Computed values

[optB86b-vdW] 5-layer stack of WSe2 in AbA BcB CaC BcB AbA stacking, sites labeled bottom to top, uppercase for anions and lowercase for cations (remark: not checked against measurements): mean on-site electrostatic potential of layer 2 with respect to that of layer 1 (layers labeled from the bottom) = -41.1 mV, mean on-site electrostatic potential of layer 3 with respect to that of layer 2 (layers labeled from the bottom) = -49.0 mV, mean on-site electrostatic potential of layer 4 with respect to that of layer 3 (layers labeled from the bottom) = 49.0 mV, mean on-site electrostatic potential of layer 5 with respect to that of layer 4 (layers labeled from the bottom) = 41.1 mV